Simulation summary

Within GGA-PBEsol, LaScO<sub>3</sub> in its perovskite form ((110) film at 0% biaxial strain, space group P-1, pseudocubic axes a ≤ b, single domain at 0 K and fixed strain) (remark: not checked against measurements) is found to have an average static dielectric constant of 31.8, a total (electronic + ionic) out-of-plane dielectric constant of 32.1, an ε<sub>a</sub>(0) of 32.9, a static κ along the b axis of 31.4 and a static dielectric tensor component ε<sub>cc</sub> of 31.1. Within r2SCAN+rVV10 with PBEsol's Born charges and ε∞, perovskite SrTiO3 with 1 La for Sr and 1 Al for Ti in 4 formula units (lowest arrangement found, (001) film at 0% biaxial strain, space group P1, pseudocubic axes a ≤ b, single domain at 0 K and fixed strain) (remark: this method missed its lab check; for one orientation of the dopants; the cell is polar, so this may be a frozen ferroelectric's response; omits the quantum motion that keeps real SrTiO3 non-polar) is found to have an average static dielectric constant of 156, a total (electronic + ionic) out-of-plane dielectric constant of 60.7, an ε<sub>a</sub>(0) of 107, a static κ along the b axis of 301 and a static dielectric tensor component ε<sub>cc</sub> of 60.7. Within HSE06 hybrid DFT, monoclinic Hf<sub>0.5</sub>Zr<sub>0.5</sub>O<sub>2</sub> (P21/c) alloyed with Ge and Ti at 3.12% and 3.12% of the metal sites, respectively (stress-free, one quasi-random Hf15Zr15GeTiO64 cell) is found to have a mean strain-clamped static permittivity, electronic plus ionic of 19.2, a smallest principal component of the clamped static dielectric tensor of 16.1, a second-largest principal static permittivity at constant strain of 19.3 and a largest principal static ε<sub>r</sub> at constant strain of 22.1. TiO<sub>2</sub> in the rutile structure with Mg on 1 of the Ti sites and 1 O site left vacant in 8 formula units (lowest arrangement found, (110) film clamped to the lattice of SnO2, space group P1, the ideal rutile cell's axes a ≤ b, single domain at 0 K and fixed strain) was studied in DFT-LDA (remark: the same calculation in r2SCAN+rVV10 missed its lab check; for one orientation of the dopants; the cell is polar, so this may be a frozen ferroelectric's response; undoped rutile TiO2 comes out much too soft), where its average static dielectric constant equals 37.2, its total (electronic + ionic) out-of-plane dielectric constant equals 31.5, its ε<sub>a</sub>(0) equals 32.3, its static κ along the b axis equals 32.2 and its static dielectric tensor component ε<sub>cc</sub> equals 47.3. Within r2SCAN meta-GGA, monoclinic HfO<sub>2</sub> (P21/c) alloyed with Sc and W at 6.25% and 3.12% of the metal sites, respectively (stress-free, one quasi-random Hf29Sc2WO64 cell) is found to have a mean strain-clamped static permittivity, electronic plus ionic of 18.2, a smallest principal component of the clamped static dielectric tensor of 14.8, a second-largest principal static permittivity at constant strain of 18.9 and a largest principal static ε<sub>r</sub> at constant strain of 20.9. monoclinic (P21/c) HfO2 with uncompensated vacancies on 1.56% of the O sites (clamped to the polar phase's (111) plane at +2% biaxial strain, in its own lowest orientation, Hf32O63 cell) was studied in r2SCAN meta-GGA (remark: not checked against measurements), where its mean strain-clamped static permittivity, electronic plus ionic equals 18.8, its static permittivity normal to the film at fixed strain, with its long axis at about 55° to the film's normal, its twofold axis at about 55° to the film's normal and the normal within its obtuse angle equals 19.7, its tr(ε<sub>∞</sub>)/3 equals 4.85, its smallest principal component of the clamped static dielectric tensor equals 15.4, its second-largest principal static permittivity at constant strain equals 20.2 and its largest principal static ε<sub>r</sub> at constant strain equals 20.8. Within DFT-LDA, Nd-doped anatase TiO<sub>2</sub> with 1 Nd on the Ti sublattice and 1 H at interstitial sites per 8 f.u. (lowest arrangement found, stress-free, space group P1, the ideal anatase cell's axes a ≤ b, single domain at 0 K and fixed strain) (remark: the same calculation in r2SCAN+rVV10 missed its lab check; the cell is polar, so this may be a frozen ferroelectric's response) is found to have an average static dielectric constant of 30.7, an ε<sub>a</sub>(0) of 37.4, a static κ along the b axis of 30.3 and a static dielectric tensor component ε<sub>cc</sub> of 24.3. the polar Pca2₁ phase of HfO<sub>2</sub> with 3.12 cat.% Mg and compensating vacancies on 1.56% of O sites (stress-free, one quasi-random Hf31MgO63 cell) was studied in DFT-LDA, where its mean strain-clamped static permittivity, electronic plus ionic equals 20.9, its κ along the long axis a (static, fixed strain) equals 18.7, its κ along b (static, fixed strain) equals 22.7 and its clamped static relative permittivity along the polar axis c equals 21.3. Within HSE06 hybrid DFT, tetragonal (P42/nmc) HfO2 with Sr on 9.38% of the cation sites and compensating vacancies on 4.69% of the O sites (stress-free, one quasi-random Hf29Sr3O61 cell) (remark: the same calculation in r2SCAN+rVV10 missed its lab check; the tetragonal cell is distorted, and is tetragonal only on average) is found to have a mean strain-clamped static permittivity, electronic plus ionic of 27.0, a smallest principal component of the clamped static dielectric tensor of 22.2, a second-largest principal static permittivity at constant strain of 26.2 and a largest principal static ε<sub>r</sub> at constant strain of 32.5. the 8-formula-unit SrTiO<sub>3</sub> perovskite supercell with 4 Ba substituted for Sr (one quasi-random cell, (001) film at -2% biaxial strain, space group P42mc, pseudocubic axes a ≤ b, single domain at 0 K and fixed strain) was studied in DFT-LDA (remark: the same calculation in r2SCAN+rVV10 missed its lab check; for one orientation of the dopants; the cell is polar, so this may be a frozen ferroelectric's response; omits the quantum motion that keeps real SrTiO3 non-polar), where its average static dielectric constant equals 69.6, its total (electronic + ionic) out-of-plane dielectric constant equals 35.4, its ε<sub>a</sub>(0) equals 86.8, its static κ along the b axis equals 86.8 and its static dielectric tensor component ε<sub>cc</sub> equals 35.4. monoclinic (P21/c) Hf0.5Zr0.5O2 with Y on 6.25% of the cation sites and compensating vacancies on 1.56% of the O sites (clamped to the polar phase's (001) plane at 0% biaxial strain, in its own lowest orientation, one quasi-random Hf15Zr15Y2O63 cell) was studied in r2SCAN meta-GGA (remark: not checked against measurements), where its mean strain-clamped static permittivity, electronic plus ionic equals 18.5, its zero-frequency out-of-plane permittivity, strain-clamped, with the long axis along the film normal and an in-plane twofold axis equals 16.0, its tr(ε<sub>∞</sub>)/3 equals 4.63, its smallest principal component of the clamped static dielectric tensor equals 15.6, its second-largest principal static permittivity at constant strain equals 19.7 and its largest principal static ε<sub>r</sub> at constant strain equals 20.1. tetragonal (P42/nmc) Hf0.5Zr0.5O2 with In on 12.5% of the cation sites and Nb on 12.5% of the cation sites (stress-free, one quasi-random Hf12Zr12In4Nb4O64 cell) was studied in r2SCAN+rVV10 (remark: this method missed its lab check; the cell is held, and may deform if free; linear only in small fields; functionals disagree widely), where its mean strain-clamped static permittivity, electronic plus ionic equals 98.9, its smallest principal component of the clamped static dielectric tensor equals 18.2, its second-largest principal static permittivity at constant strain equals 70.4 and its largest principal static ε<sub>r</sub> at constant strain equals 208.0. Ca-doped Sr<sub>3</sub>Ti<sub>2</sub>O<sub>7</sub> (Ruddlesden-Popper phase, 4 Sr replaced per 2 formula units) (lowest arrangement found, stress-free, space group Cmc21, the ideal Ruddlesden-Popper cell's axes a ≤ b, single domain at 0 K and fixed strain) was studied in GGA-PBEsol (remark: the same calculation in r2SCAN+rVV10 missed its lab check; the cell is polar, so this may be a frozen ferroelectric's response), where its average static dielectric constant equals 64.2, its ε<sub>a</sub>(0) equals 81.8, its static κ along the b axis equals 81.8 and its static dielectric tensor component ε<sub>cc</sub> equals 29.0. Pca2₁ ZrO<sub>2</sub> with Mg on 3.12% and Mo on 3.12% of the cation sites (stress-free, one quasi-random Zr30MgMoO64 cell) was studied in r2SCAN meta-GGA, where its mean strain-clamped static permittivity, electronic plus ionic equals 28.2, its κ along the long axis a (static, fixed strain) equals 22.6, its κ along b (static, fixed strain) equals 29.8 and its clamped static relative permittivity along the polar axis c equals 32.1. Within r2SCAN+rVV10, the P21/c monoclinic phase of Hf<sub>0.5</sub>Zr<sub>0.5</sub>O<sub>2</sub> with Si dopants occupying 6.25% of cation sites (clamped to the polar phase's (111) plane at +1% biaxial strain, in its own lowest orientation, one quasi-random Hf15Zr15Si2O64 cell) (remark: not checked against measurements; the monoclinic phase is strongly distorted) is found to have a mean strain-clamped static permittivity, electronic plus ionic of 27.0, an ε<sub>r</sub>,⊥ (static, clamped), long axis ~55° and twofold axis ~55° to the film's normal, normal within its acute angle of 22.8, a tr(ε<sub>∞</sub>)/3 of 4.64, a smallest principal component of the clamped static dielectric tensor of 17.8, a second-largest principal static permittivity at constant strain of 25.7 and a largest principal static ε<sub>r</sub> at constant strain of 37.4. Y-doped tetragonal (P42/nmc) HfO<sub>2</sub> with Y on 12.5% of cation sites and compensating vacancies on 3.12% of O sites (stress-free, one quasi-random Hf28Y4O62 cell) was studied in HSE06 hybrid DFT (remark: the same calculation in r2SCAN+rVV10 missed its lab check; the tetragonal cell is distorted, and is tetragonal only on average; the cell is held, and may deform if free), where its mean strain-clamped static permittivity, electronic plus ionic equals 28.2, its smallest principal component of the clamped static dielectric tensor equals 25.7, its second-largest principal static permittivity at constant strain equals 28.8 and its largest principal static ε<sub>r</sub> at constant strain equals 30.2. monoclinic (P21/c) ZrO2 with Si on 6.25% of the cation sites (clamped to the polar phase's (001) plane at +1% biaxial strain, in its own lowest orientation, one quasi-random Zr30Si2O64 cell) was studied in r2SCAN meta-GGA (remark: not checked against measurements), where its mean strain-clamped static permittivity, electronic plus ionic equals 19.0, its static out-of-plane κ at fixed strain, long and twofold axes in the film plane equals 21.5, its tr(ε<sub>∞</sub>)/3 equals 4.73, its smallest principal component of the clamped static dielectric tensor equals 16.3, its second-largest principal static permittivity at constant strain equals 19.1 and its largest principal static ε<sub>r</sub> at constant strain equals 21.6. Within r2SCAN+rVV10, polar orthorhombic (Pca21) HfO2 with Gd on 3.12% of the cation sites and Ta on 3.12% of the cation sites (stress-free, one quasi-random Hf30GdTaO64 cell) is found to have a mean strain-clamped static permittivity, electronic plus ionic of 21.4, a κ along the long axis a (static, fixed strain) of 19.1, a κ along b (static, fixed strain) of 23.3 and a clamped static relative permittivity along the polar axis c of 21.8. Within r2SCAN meta-GGA, polar orthorhombic (Pca21) HfO2 with Gd on 12.5% of the cation sites, Si on 6.25% of the cation sites and compensating vacancies on 3.12% of the O sites (stress-free, one quasi-random Hf26Gd4Si2O62 cell) (remark: the polar phase is strongly distorted; functionals disagree widely) is found to have a mean strain-clamped static permittivity, electronic plus ionic of 28.4, a κ along the long axis a (static, fixed strain) of 20.6, a κ along b (static, fixed strain) of 26.1 and a clamped static relative permittivity along the polar axis c of 38.6. Within GGA-PBEsol, Sc-doped tetragonal (P42/nmc) Hf<sub>0.5</sub>Zr<sub>0.5</sub>O<sub>2</sub> with Sc on 6.25% of cation sites and compensating vacancies on 1.56% of O sites (clamped to the polar phase's (001) plane at -3% biaxial strain, in its own lowest orientation, one quasi-random Hf15Zr15Sc2O63 cell) (remark: the same calculation in r2SCAN+rVV10 missed its lab check) is found to have a mean strain-clamped static permittivity, electronic plus ionic of 43.3, an out-of-plane static k value at fixed strain (4-fold axis perpendicular to the film plane) of 19.7, a smallest principal component of the clamped static dielectric tensor of 19.7, a second-largest principal static permittivity at constant strain of 48.6 and a largest principal static ε<sub>r</sub> at constant strain of 61.6. Within r2SCAN meta-GGA, monoclinic Hf<sub>0.5</sub>Zr<sub>0.5</sub>O<sub>2</sub> of space group P21/c doped with Gd (6.25% of cation sites) and Ga (6.25% of cation sites), compensated by vacancies on 3.12% of O sites (stress-free, one quasi-random Hf14Zr14Gd2Ga2O62 cell) is found to have a mean strain-clamped static permittivity, electronic plus ionic of 19.4, a smallest principal component of the clamped static dielectric tensor of 16.4, a second-largest principal static permittivity at constant strain of 20.4 and a largest principal static ε<sub>r</sub> at constant strain of 21.3. Within GGA-PBEsol, polar orthorhombic (Pca21) Hf0.75Zr0.25O2 with La on 6.25% of the cation sites and compensating vacancies on 1.56% of the O sites (stress-free, one quasi-random Hf23Zr7La2O63 cell) is found to have a mean strain-clamped static permittivity, electronic plus ionic of 24.1, a κ along the long axis a (static, fixed strain) of 21.4, a κ along b (static, fixed strain) of 25.7 and a clamped static relative permittivity along the polar axis c of 25.1. Within r2SCAN+rVV10, the polar Pca2₁ phase of ZrO<sub>2</sub> with 12.5 cat.% Gd and compensating vacancies on 3.12% of O sites (stress-free, one quasi-random Zr28Gd4O62 cell) (remark: a more distorted form of the stress-free polar phase is lower) is found to have a mean strain-clamped static permittivity, electronic plus ionic of 26.7, a κ along the long axis a (static, fixed strain) of 20.8, a κ along b (static, fixed strain) of 26.1 and a clamped static relative permittivity along the polar axis c of 33.1. Within r2SCAN+rVV10, the polar Pca2₁ phase of ZrO<sub>2</sub> with 6.25 cat.% In and compensating vacancies on 1.56% of O sites ((001) film at 0% biaxial strain, one quasi-random Zr30In2O63 cell) (remark: not checked against measurements) is found to have a mean strain-clamped static permittivity, electronic plus ionic of 24.6, an ε<sub>⊥</sub> (static, normal to the film plane, fixed strain) of 27.2, a tr(ε<sub>∞</sub>)/3 of 5.00, a κ along the long axis a (static, fixed strain) of 20.8, a κ along b (static, fixed strain) of 25.8 and a clamped static relative permittivity along the polar axis c of 27.2.